{"compound": "diamond cubic elemental silicon", "space_group": "Fd3̄m, no. 227", "system": "In–Si complex (In_Si–Siᵢ)", "method": "DFT-HSE06", "pair binding energy (p-type limit, EF = Ev, positive means attraction) [eV]": 1.28, "pair binding energy (EF = Ev + Eg/2, positive means attraction) [eV]": 1.42, "pair binding energy (n-type limit, EF = Ec, positive means attraction) [eV]": 0.41, "pair binding energy (neutral defects, positive means attraction) [eV]": 1.46}
{"compound": "bixbyite diindium trioxide", "space_group": "Ia3̄, no. 206", "system": "Ga–Zn complex (Ga_In–Zn_In)", "method": "DFT-HSE06", "remark": "the host may rearrange around Ga_In–Zn_In(+1)", "donor level (+1/0) above Ev [eV]": 0.52, "donor level (+1/0) below Ec [eV]": 2.09}
{"compound": "Sr2CuF6", "space_group": "Cmce", "system": "(001) surface, ending in half a plane of F over 2 F and Sr2Cu", "method": "DFT-r2SCAN", "occupied surface-state energy relative to the VBM [eV]": 0.17, "directionally averaged tensile surface stress [N/m]": 1.3}
{"compound": "HfBa₄O₆", "space_group": "R3̄c, no. 167", "system": "Ba diffusion via vacancies, ion charge: 2, path: the easiest", "method": "HSE06 on a learned potential's paths", "migration energy [eV]": 1.77}
{"compound": "CuBO₂", "space_group": "I4̄2d, no. 122", "system": "Si-on-B substitution (Si_B)", "method": "r²SCAN with HSE06 band edges", "remark": "further charges may be stable", "transition level (+1/-1) above Ev [eV]": 2.75, "transition level (+1/-1) below Ec [eV]": 0.16}
{"compound": "Hg₀.₂₅Mn₀.₇₅Se", "space_group": "F4̄3m, no. 216", "system": "random alloy", "method": "r²SCAN+rVV10", "mean abs. μ_spin in Mn spheres [μ_B]": 4.23}
{"compound": "Cr5B3", "space_group": "I4/mcm", "system": "neutral Cr vacancy, site 4c at 0 0 0, Cr-rich", "method": "DFT-r2SCAN", "defect formation enthalpy ΔHf [eV]": 1.8}
{"compound": "MgGe₂O₅", "space_group": "P1̄, no. 2", "method": "DFT-r2SCAN", "E above hull [meV atom⁻¹]": 33, "E_coh [eV per atom]": 5.08, "ρ_calc [g/cm³]": 5.11}
{"compound": "MgCaB₁₄", "space_group": "Imma, no. 74", "system": "(110) slab, terminated by half a plane of Mg, with 2 B beneath, from the bulk band edges", "method": "DFT-HSE06", "electron affinity χ [eV]": 3.6}
{"compound": "Gd₀.₅Y₀.₅VO₃", "space_group": "Pnma, no. 62", "system": "random alloy", "method": "DFT-HSE06", "computed E_gap [eV]": 2.4}
{"compound": "wurtzite aluminium nitride", "space_group": "P6₃mc, no. 186", "system": "Ca–Zn complex (Ca_Al–Zn_Al)", "method": "DFT-HSE06", "pair binding energy (Ca_Al• + Zn_Al× -> (Ca_Al–Zn_Al)•, positive means attraction) [eV]": 0.36, "pair binding energy (Ca_Al× + Zn_Al× -> (Ca_Al–Zn_Al)×, positive means attraction) [eV]": 0.41, "pair binding energy (Ca_Al× + Zn_Al′ -> (Ca_Al–Zn_Al)′, positive means attraction) [eV]": 0.41, "pair binding energy (Ca_Al′ + Zn_Al′ -> (Ca_Al–Zn_Al)′′, positive means attraction) [eV]": -0.54}
{"compound": "BiAlB₂O₆", "space_group": "C2, no. 5", "system": "(001) slab, terminated by half a plane of Bi, with O beneath", "method": "DFT-r2SCAN", "specific surface energy [J/m²]": 0.9}
{"compound": "rock-salt magnesium monoxide", "system": "Na–vacancy complex (Na_Mg–V_Mg)", "method": "DFT-r2SCAN", "pair binding energy (Na_Mg′ + V_Mg• -> (Na_Mg–V_Mg)×, positive means attraction) [eV]": 0.41, "pair binding energy (Na_Mg′ + V_Mg× -> (Na_Mg–V_Mg)′, positive means attraction) [eV]": 0.10, "pair binding energy (Na_Mg′ + V_Mg′ -> (Na_Mg–V_Mg)′′, positive means attraction) [eV]": -0.32, "pair binding energy (Na_Mg′ + V_Mg′′ -> (Na_Mg–V_Mg)′′′, positive means attraction) [eV]": -0.90}
{"compound": "ZrY₂CaO₆", "space_group": "R3, no. 146", "system": "La-on-Ca substitution (La_Ca)", "method": "r²SCAN with HSE06 band edges", "donor level (+1/0) above Ev [eV]": 5.37, "donor level (+1/0) below Ec [eV]": 0.86, "triple acceptor level (-2/-3) above Ev [eV]": 6.02, "triple acceptor level (-2/-3) below Ec [eV]": 0.21}
{"compound": "RbBS3", "space_group": "P21/c", "system": "interstitial H, in the growth that favours it most", "method": "r²SCAN with HSE06 band edges", "E_f(q = +1, EF = E_VBM) [eV]": 0.49, "E_f(q = 0, EF = E_VBM) [eV]": 1.31, "E_f(q = -1, EF = E_VBM) [eV]": 2.89}
{"compound": "Tm₄O₇BCl", "space_group": "P2₁/c, no. 14", "system": "self-trapped electron", "method": "DFT-r2SCAN", "remark": "the carrier may be free", "EST [eV]": 0.82, "depth of the level below the bottom of the conduction band [eV]": 2.05, "strain energy of the distorted lattice [eV]": 1.23, "hopping energy barrier E_hop [eV]": 0.27}